First-principles data

[r2SCAN meta-GGA] RbRu2O6 [P63/mcm]: largest atomic moment = 0.98 μB, magnetisation = 0.00 T, size of the spin polarisation at Fermi level = 0.00 %, lead of parallel spins over the best other order = -98 meV per magnetic atom
[r2SCANh] BiRhTi4Sn14O40 [P-1]: largest atomic moment = 0.59 μB, magnetisation = 0.03 T
[r2SCAN meta-GGA] Li13W15N28 [R-3] (remark: the magnetic order is undecided): largest atomic moment = 0.16 μB, magnetisation = 0.00 T, size of the spin polarisation at Fermi level = 0.00 %, lead of parallel spins over the best other order = -1 meV per magnetic atom
[r2SCAN meta-GGA] Co2IrPd4 [Amm2]: largest atomic moment = 2.27 μB, magnetisation = 0.78 T, size of the spin polarisation at Fermi level = 54 %, lead of parallel spins over the best other order = 7 meV per magnetic atom
[r2SCAN meta-GGA] Mn2ZnAl [P4/mmm]: largest atomic moment = 3.33 μB, magnetisation = 0.00 T, size of the spin polarisation at Fermi level = 0.00 %, lead of parallel spins over the best other order = -31 meV per magnetic atom
[r2SCAN+rVV10] Fe2Ga2S5 [P63/mmc] (remark: the magnetic order is undecided): largest atomic moment = 3.32 μB, magnetisation = 0.00 T, size of the spin polarisation at Fermi level = 0.00 %
[r2SCAN+U] Mn2SnO6 [Pnma]: largest atomic moment = 2.66 μB, magnetisation = 0.00 T, lead of parallel spins over the best other order = -9 meV per magnetic atom
[HSE06 hybrid DFT] TaMoO4 [P-1]: largest atomic moment = 1.26 μB, magnetisation = 0.00 T